| Compound | Space group | System | Method | Computed band gap [eV] |
|---|---|---|---|---|
| Cu2P | Fm-3m | - | r2SCAN+D3(BJ) | 0.0 |
| (0 1 0)-oriented FrZnI3 surface | Cmc21, #36 | slab thickness = 14.7 Å | HSE06 | 4.1 |
| Y2Ni2Al3Ga | Cm | - | HSE06 | 0.0 |
| CuAl2-type CuIn2 | - | - | r2SCAN+SOC | 0.0 |
| BaGa2B2O7 | R32, #155 | - | PBEsol | 3.9 |
| PdPt2AgO6 | Cmmm, #65 | - | rSCAN | 0.0 |
| LaY2Mn4Sn4 | Immm, #71 | - | HSE06 | 0.0 |
| Cs2MnCl4Br2 | I4/mmm, #139 | - | HSE06 | 1.5 |